Simulation summary

HSE06+D3(BJ) gives monoclinic W4Se7S (No. 8) (remark: doubtful: it includes the strain energy of another functional's geometry) an energy of mixing ΔE_mix (reference states: WSe2 and WS2, both in space group P63/mmc) of 2.594 meV/atom.